[GGA-PBE] CoCu [P-6m2], (11-20) surface, 6.1 Å film: magnetic moment per atom = 0.85 μ_B/atom
[GGA-PBEsol] WS2, sheet: length of lattice vector a = 3.146 Å, thickness t measured between outermost atomic centres = 3.137 Å
[LDA] Hf2SSeTe2 [Cm, #8], neutral tellurium self-interstitial, cell size N_atoms = 36: DOS within ~0.4 eV of E_F = 0.191 states/eV per atom
[GGA-PBE] zhangpeishanite (BaFCl), (100) facet, thickness t = 6.6 Å: CBM depth below vacuum = 1.27 eV